DFT results

Compound; Theory; Remark; Result
In0.6875Al0.3125Sb/In0.5Al0.5Sb interface on a (110) In0.5Al0.5Sb substrate; HSE06 + SOC; -; "electron barrier from the first layer into the second 0.164 eV; hole barrier from the first layer into the second 0.153 eV; computed first layer's gap 0.682 eV; computed second layer's gap 0.999 eV"
I41/amd YSi2(101) on P-3m1 Li2CeP2(10-11); r²SCAN+rVV10 with HSE06 band edges; this method failed a lab check: a barrier's change between two metals on one substrate; "electron barrier 0.38 eV; hole barrier 1.06 eV"
Au (111) bonded to WSi-terminated W5Si3 (110); r²SCAN+rVV10; -; "work of separation 3.24 J/m²; work of adhesion (at most twice the metal's surface energy) 2.45 J/m²; contact angle 0 degrees; spacing 1.97 Å"
orthorhombic PtSi (101)/monoclinic MgWO4 (010) stack; r²SCAN+rVV10; -; "shortest distance across 1.79 Å; interface dipole 1.30 eV"